Computed values

hexagonal Ta5MoN6 [#174] by PBEsol → shear modulus (Hill average) 166.3 GPa, Young's modulus (Hill average) 426.3 GPa, elastic constant C11 512.1 GPa, elastic constant C12 244.0 GPa, elastic constant C13 189.5 GPa, elastic constant C33 659.5 GPa
La2AlCd [P4/mmm] by PET-OMat-S (machine-learned potential) → shear modulus (Hill average) 25.00 GPa, Young's modulus (Hill average) 63.40 GPa, elastic constant C11 63.69 GPa, elastic constant C12 33.27 GPa, elastic constant C13 37.64 GPa, elastic constant C33 65.60 GPa
orthorhombic In3Ga3As2Sb4 [#25] by PET-OMAD-S (machine-learned potential) → shear modulus (Hill average) 23.13 GPa, Young's modulus (Hill average) 59.86 GPa, Poisson's ratio (Hill average) 0.294, Vickers hardness (empirical estimate) 3.493 GPa, longitudinal speed of sound in a polycrystal 3.759 km/s, transverse speed of sound in a polycrystal 2.031 km/s
orthorhombic NiCuAl [#74] by EAM (force field) (remark: doubtful: it relaxed to a cell whose proportions differ from the given one's by over 8%) → shear modulus (Hill average) 29.24 GPa, Young's modulus (Hill average) 78.81 GPa, Poisson's ratio (Hill average) 0.348, longitudinal speed of sound in a polycrystal 4.553 km/s, transverse speed of sound in a polycrystal 2.201 km/s, elastic Debye temperature 307.9 K
tetragonal V3Cu2 [#139] by PET-MAD-S 1.6 (machine-learned potential) → shear modulus (Hill average) 57.70 GPa, Young's modulus (Hill average) 154.9 GPa, elastic constant C11 214.6 GPa, elastic constant C12 159.1 GPa, elastic constant C13 120.9 GPa, elastic constant C33 247.5 GPa
tetragonal CrMnAl [#107] by MACE-MPA-0 (machine-learned potential) → shear modulus (Hill average) 98.92 GPa, Young's modulus (Hill average) 243.4 GPa, elastic constant C11 267.8 GPa, elastic constant C12 91.47 GPa, elastic constant C13 95.92 GPa, elastic constant C33 251.6 GPa
trigonal GaBNSb [#156] by PET-OMat-S (machine-learned potential) → shear modulus (Hill average) 57.19 GPa, Young's modulus (Hill average) 142.9 GPa, elastic constant C11 181.7 GPa, elastic constant C12 60.88 GPa, elastic constant C13 28.93 GPa, elastic constant C33 258.6 GPa
orthorhombic TiTa3Si2 [#42] by PET-OMat-S (machine-learned potential) → shear modulus (Hill average) 104.7 GPa, Young's modulus (Hill average) 266.1 GPa, Poisson's ratio (Hill average) 0.271, longitudinal speed of sound in a polycrystal 5.462 km/s, transverse speed of sound in a polycrystal 3.059 km/s, elastic Debye temperature 402.2 K
monoclinic MgAg2SnSSe3 [#8] by MACE-MPA-0 (machine-learned potential) → shear modulus (Hill average) 11.40 GPa, Young's modulus (Hill average) 31.33 GPa, Poisson's ratio (Hill average) 0.375, longitudinal speed of sound in a polycrystal 3.455 km/s, transverse speed of sound in a polycrystal 1.547 km/s, elastic Debye temperature 172.4 K
monoclinic CdCuAg4 [#12] by PET-MAD-S 1.6 (machine-learned potential) → shear modulus (Hill average) 23.99 GPa, Young's modulus (Hill average) 65.92 GPa, Poisson's ratio (Hill average) 0.374, longitudinal speed of sound in a polycrystal 3.456 km/s, transverse speed of sound in a polycrystal 1.550 km/s, elastic Debye temperature 203.1 K
cubic Y3ScP4 [#221] by vdW-DF3-opt1 → shear modulus (Hill average) 63.48 GPa, Young's modulus (Hill average) 155.3 GPa, energy of mixing from ScP and YP in the Fm-3m structure 36.77 meV/atom, Poisson's ratio (Hill average) 0.223, longitudinal speed of sound in a polycrystal 6.476 km/s, transverse speed of sound in a polycrystal 3.867 km/s
Pb4Cd2SeS3Te2 [Cm] by MACE-MPA-0 (machine-learned potential) → shear modulus (Hill average) 15.38 GPa, Young's modulus (Hill average) 41.32 GPa, highest zone-centre vibration of the computed cell 216.4 cm⁻¹, energy of mixing from Pb2CdSe2Te and Pb2CdS2Te in the P3m1 structure 2.142 meV/atom, Poisson's ratio (Hill average) 0.343, longitudinal speed of sound in a polycrystal 2.969 km/s